We ran PBEsol on Ag8Y in I4/mmm and found that its formation energy is -0.07 eV per atom.

We ran r²SCAN-L on the (001) face of SnNi3 in Pmmn (film 13.5 angstroms in thickness) (remark: doubtful: it includes the strain energy of another functional's geometry) and found that its surface energy is 1.28 J/m².

When a mercury-for-gallium substitution in Ga2Ru3Mg3B in P31m (1 out of 6) is calculated with LDA (remark: doubtful: it includes the strain energy of another functional's geometry), the substitution energy is 0.99 eV.

When a carbon-for-nitrogen substitution (site 2 of 2) in Ga4N3P in I-42m (8.33% C-doped) is calculated with TPSS (remark: doubtful), the net spin moment of the cell is 0.333 μB and the largest spin moment on one atom is 0.104 μB.

When the (10-10) face of Pt2Sc3 in P-3m1 (film 3.9 angstroms in thickness) is calculated with r2SCAN, the work function is 3.44 eV.

We ran HSE06 on a hafnium-for-tantalum substitution in CoTaSi in Pnma (1 out of 8) and found that its substitution energy is -0.22 eV.

When Cd3ZnTe4 in P-43m is calculated with PBEsol, the hole mass (harmonic mean over directions) is 0.156 m_e.

When a neutral sulfur-site vacancy (next to 6 Sr) in Bi2Sr3S4Te2 in R-3m (33-atom cell, chemical potentials of the pure elements) is calculated with r²SCAN+D3(BJ)-ATM, the formation energy is 5.50 eV.

When the (10-10) surface of BaPdIn in P-62m (20.1 Å film) is calculated with HSE06, the density of states within about 0.2 eV of the Fermi level is 0.423 states/eV per atom.

We ran PBEsol on AlCu3La2 in P6_3/mmc and found that its lowest optical phonon at the zone centre (negative if imaginary) is 57.88 cm⁻¹.

When the (110) face of Al2AgTi in P4mm (film 6.3 angstroms in thickness) is calculated with PET-OMat-S (machine-learned potential), the surface energy is 1.14 J/m².

We ran N12 on CaHF in Pmc2_1 and found that its theoretical band gap is 4.44 eV.

We ran SOGGA on Zn2MgS2Se in Imm2 and found that its transverse speed of sound in a polycrystal is 2.474 km/s and its elastic Debye temperature is 299.2 K.

When the (100) face of AlTiZrSc in P4/nmm (film 6.2 angstroms in thickness) is calculated with HSE06, the density of states within about 0.2 eV of the Fermi level is 1.065 states/eV per atom.

When Al2ZnCu2 in Pmmn is calculated with SevenNet-l3i5 (machine-learned potential) (remark: without LO-TO splitting), the highest zone-center phonon frequency is 320 cm⁻¹.

We ran r2SCAN on a chromium-for-aluminum substitution in D03 AlFe3 (1 out of 8) (remark: doubtful) and found that its lattice constant a is 5.776 Å, its mean distance from the doped site to its 8 nearest neighbours is 2.447 Å and its change in volume per atom is -0.096 %.

We ran SOGGA on a zinc-for-tin substitution (site 1 of 2) in Sn3Ag12Au in Amm2 (1 out of 6) (remark: doubtful: it includes the strain energy of another functional's geometry) and found that its substitution energy is 0.23 eV.

We ran LDA on a cesium-for-potassium substitution (next to 6 Bi and 8 K) in Bi2AuK5 in R-3m (1 out of 20) and found that its theoretical gap between filled and empty levels is 0.164 eV.

When the (0001) face of Co2Fe2Ge in R-3m (film 4.1 angstroms in thickness) is calculated with LDA, the work function is 4.16 eV.

We ran PBEsol on a neutral oxygen-site vacancy (next to 1 Ti) in tetragonal perovskite TiBaO3 (30-atom cell, chemical potentials of the pure elements) (remark: doubtful: the cells may differ in a second way, such as a distortion that only some of them made, so their differences needn't come from the stated change) and found that its formation energy is 5.22 eV.

We ran PET-MAD-S 1.6 (machine-learned potential) on Bi2Pd2TeSe in P2_1 and found that its shear modulus (Hill average) is 27.36 GPa, its Young's modulus (Hill average) is 73.19 GPa, its highest zone-centre vibration of the computed cell is 169.3 cm⁻¹, its energy of mixing from PdBiSe and PdBiTe in the P213 structure is 9.641 meV/atom, its Poisson's ratio (Hill average) is 0.338 and its longitudinal speed of sound in a polycrystal is 3.419 km/s.

We ran HSE06 on a (001)-oriented film of RhTa (film thickness ca. 11 Å, {0001} surface in the underlying hexagonal setting) and found that its work function is 4.46 eV.

We ran v2-sregTM on the (110) face of Al8Cu2Co3 in Cmmm (film 6.5 angstroms in thickness) and found that its work function is 4.31 eV.

When Bi substituting for Co in D019 WCo3 in P63/mmc (1 in 18) is calculated with r2SCAN, the density of states within about 0.4 eV of the Fermi level is 0.673 states/eV per atom, the spin polarisation near the Fermi level is 8.89 %, the net spin moment of the cell is 10.02 μB and the largest spin moment on one atom is 1.091 μB.

When VY2AsO8 in I-4m2 is calculated with PET-OMAD-S (machine-learned potential), the transverse speed of sound in a polycrystal is 3.431 km/s and the elastic Debye temperature is 484.6 K.

When a (001)-oriented film of ScTbGe (~8 Å thick) is calculated with PBEsol, the work function is 2.43 eV.

We ran HSE06 on Co2Y2Mg3 in P2/m and found that its theoretical band gap is 0.00 eV.

When a lead-for-tantalum substitution (site 1 of 2) in MoTa2HfC3 in R3m (1 out of 8) is calculated with HSE06, the density of states within about 0.4 eV of the Fermi level is 0.141 states/eV per atom.

When a niobium-for-germanium substitution (4-fold site) in Ge3N4 in I4_1/amd (1 out of 12) is calculated with WC (remark: doubtful: the moment doesn't fit the electron count, so bands are partly filled on this k-mesh), the net spin moment of the cell is 0.750 μB and the largest spin moment on one atom is 0.231 μB.

When InMg3Sr8Ba4 in I4mm is calculated with r2SCAN, the density is 3.062 g/cm³, the mean distance to the nearest neighbour is 3.758 Å, the lattice constant a is 8.534 Å, the lattice constant c is 21.42 Å, the mean distance from Mg to its 8 nearest neighbours is 3.678 Å and the mean distance from In to its 8 nearest neighbours is 3.594 Å.

We ran HISS on Sn8Co4Rh4Sr3Ba in I4mm and found that its density of states within about 0.4 eV of the Fermi level is 0.462 states/eV per atom.

We ran LDA on Hf4Te3SH4Br4 in R3m (remark: doubtful: it includes the strain energy of another functional's geometry) and found that its energy of mixing from HfSHBr and HfTeHBr in the R3m structure is 2.066 meV/atom.